Computed values

Cs₅CuBi₂ (R-3m, No. 166)
functional: BEEF-vdW
volume: 51.1 A^3/atom

Pt₃Ag₅ (R-3m, No. 166), Cd-on-Ag substitution (site 1 of 3), on 1 of 20 sublattice sites
functional: r²SCAN
unit cell dimension a: 5.660 Å
c-axis lattice parameter: 14.14 Å
mean dopant-site bond length (CN = 12): 2.855 Å
relative change in volume per atom: 0.314 %

SrPd₃P (C2/m, No. 12), neutral Pd vacancy (12-fold site), 30-atom host supercell
functional: HSE
near-Fermi-level density of states (DOS, window half-width ≈ 0.4 eV): 0.332 states/eV per atom

plumbic oxide(110) slab (C2/m, No. 12), 8.8 Å thick layer
functional: r²SCAN+rVV10
surface energy: 1.32 J/m2

alpha-bismuth iron oxide, Mn-on-Fe substitution, on 1 of 6 sublattice sites
functional: r²SCAN
unit cell dimension a: 5.553 Å
c-axis lattice parameter: 13.83 Å
mean dopant-site bond length (CN = 6): 2.014 Å
relative change in volume per atom: -0.034 %

In₇AsSb₆ (Cm, No. 8), Sn-on-In substitution (site 7 of 7), on 1 of 21 sublattice sites
functional: r²SCAN
unit cell dimension a: 7.986 Å
unit cell dimension b: 4.608 Å
c-axis lattice parameter: 26.39 Å
mean dopant-site bond length (CN = 4): 2.807 Å
relative change in volume per atom: 0.698 %

Ba5Zn6 (P-6m2)
functional: GGA-PBEsol
formation energy from the elements: -0.14 eV atom⁻¹

gittinsite (CaZrSi₂O₇), Ge-on-Si substitution, on 1 of 6 sublattice sites
functional: r²SCAN
ΔE_sub: 3.76 eV

IrCo(001) slab (I4₁/amd, No. 141), 3.7 Å thick layer
functional: rVV10
remark: doubtful
magnetization M: 0.68 μB per atom

LaAuZn₂Ge (I4mm, No. 107)
functional: r²SCAN+SOC
formation energy from the elements: -0.66 eV atom⁻¹

Ca₂MgS₃ (P-3m1, No. 164), Li-on-Mg substitution, on 1 of 4 sublattice sites
functional: r²SCAN+D3(BJ)
remark: doubtful: it includes the strain energy of another functional's geometry
ΔE_sub: 2.32 eV

TlO₄Br(001) slab (Pnma, No. 62), 7.6 Å thick layer
functional: MS0
EA: 3.89 eV

Mn6FeCo (P4/mmm), Cr substituting for Fe, 1 in 4
functional: PBEsol+DMFT
largest local d moment surviving at long times in the paramagnet: 0.753 μ_B
largest equal-time local magnetic moment of any d shell: 2.193 μ_B

IrO2 (P42/mnm)
functional: SCAN
near-Fermi-level density of states (DOS, window half-width ≈ 0.4 eV): 0.471 states/eV per atom

Sr₂RuCo₃Ge₄ (C222, No. 21), Fe-on-Co substitution (site 2 of 3), on 1 of 9 sublattice sites
functional: r²SCAN
unit cell dimension a: 5.769 Å
unit cell dimension b: 5.771 Å
c-axis lattice parameter: 10.77 Å
mean dopant-site bond length (CN = 4): 2.320 Å
relative change in volume per atom: 0.114 %

Hf₂PSe₂ (R-3m, No. 166), two-dimensional crystal, number of layers: 1
functional: HSE06+D3(BJ)
remark: doubtful
work function φ: 5.18 eV

Sc₆SbS₄ (P2₁/m, No. 11), Bi-on-Sb substitution, on 1 of 4 sublattice sites
functional: N12
near-Fermi-level density of states (DOS, window half-width ≈ 0.4 eV): 0.651 states/eV per atom

VSn₄S₃Se₇ (P3m1, No. 156)
functional: DFT-LDA
near-Fermi-level density of states (DOS, window half-width ≈ 0.4 eV): 0.309 states/eV per atom
spin polarization near the Fermi level: 55.90 %
max. atomic spin moment ms: 1.801 μ_B

NbMnFeAl(110) slab (F-43m, No. 216), 6.2 Å thick layer
functional: SevenNet-0 (machine-learned potential)
surface energy: 2.12 J/m2

HfNiSi2 (P4/nmm), (100) surface, 14.6 Å film
functional: r²SCAN
work function φ: 4.46 eV

CrPd4Au4 (I4/mmm), neutral B interstitial, 27-atom cell
functional: PBEsol+DMFT
remark: not the ground state
largest local d moment surviving at long times in the paramagnet: 4.322 μ_B
largest equal-time local magnetic moment of any d shell: 4.409 μ_B

Hf₆ZnSn₂ (P-62m, No. 189)
functional: r²SCAN+SOC
remark: doubtful: it includes the strain energy of another functional's geometry
formation energy from the elements: -0.33 eV atom⁻¹

BaSrNiMoO6 (F-43m)
functional: HSE
remark: doubtful: it includes the strain energy of another functional's geometry
E_mix (ref. Ba₂NiMoO₆ and Sr₂NiMoO₆, both Fm-3m): 6.124 meV per atom

ScCu₅ (P6/mmm, No. 191), Ag-on-Cu substitution (6-fold site), on 1 of 30 sublattice sites
functional: r²SCAN+rVV10
near-Fermi-level density of states (DOS, window half-width ≈ 0.4 eV): 0.536 states/eV per atom